Calculated properties

[DFT (r2SCAN)] WFeB3 (space group Cmcm): distance between nearest boron atoms = 1.76 angstrom, minimum iron–boron bond distance d_min = 2.07 angstrom, minimum tungsten–boron bond distance d_min = 2.34 angstrom
[r²SCAN+rVV10] La2Pa2Se7 (space group Imm2): minimum protactinium–selenium bond distance d_min = 2.83 angstrom, minimum lanthanum–selenium bond distance d_min = 2.92 angstrom
[DFT (r2SCAN)] LiCePu₂S₄ (space group P2/m): minimum lithium–sulfur bond distance d_min = 2.79 angstrom, minimum plutonium–sulfur bond distance d_min = 2.81 angstrom, minimum cerium–sulfur bond distance d_min = 2.84 angstrom
[DFT (r2SCAN)] Ca₆Au₂Ga (space group Fmmm): minimum calcium–gold bond distance d_min = 3.06 angstrom, minimum calcium–gallium bond distance d_min = 3.14 angstrom
[r²SCAN+rVV10] TlYSeS (space group P6̄m2): minimum yttrium–sulfur bond distance d_min = 2.76 angstrom, minimum yttrium–selenium bond distance d_min = 2.85 angstrom, minimum thallium–sulfur bond distance d_min = 3.23 angstrom, minimum thallium–selenium bond distance d_min = 3.28 angstrom
[DFT (r2SCAN)] Y₄IrGa₃ (space group Pmm2): minimum iridium–gallium bond distance d_min = 2.59 angstrom, distance between nearest gallium atoms = 2.61 angstrom, minimum yttrium–iridium bond distance d_min = 2.96 angstrom, minimum yttrium–gallium bond distance d_min = 3.01 angstrom
[DFT (r2SCAN)] Mg₂InAlF₈ (space group C2/m): minimum aluminum–fluorine bond distance d_min = 1.77 angstrom, minimum magnesium–fluorine bond distance d_min = 1.92 angstrom, minimum indium–fluorine bond distance d_min = 2.66 angstrom
[DFT (r2SCAN)] K₂Sc₂TiS₆ (space group C2/m): minimum titanium–sulfur bond distance d_min = 2.46 angstrom, minimum scandium–sulfur bond distance d_min = 2.58 angstrom, minimum potassium–sulfur bond distance d_min = 3.14 angstrom
[DFT (r2SCAN)] Sc₂RuCu₂ (space group I4/mmm): distance between nearest copper atoms = 2.56 angstrom, minimum scandium–ruthenium bond distance d_min = 2.75 angstrom
[DFT (r2SCAN)] Ba₈IrAu₃ (space group C222): minimum barium–iridium bond distance d_min = 3.03 angstrom, minimum barium–gold bond distance d_min = 3.26 angstrom
[r²SCAN+rVV10] BiIn2Te3 (space group Immm): minimum indium–tellurium bond distance d_min = 3.14 angstrom, minimum bismuth–tellurium bond distance d_min = 3.16 angstrom
[r²SCAN+U+rVV10] CsV₂I₈ (space group P1̄): minimum vanadium–iodine bond distance d_min = 2.55 angstrom, minimum cesium–iodine bond distance d_min = 4.06 angstrom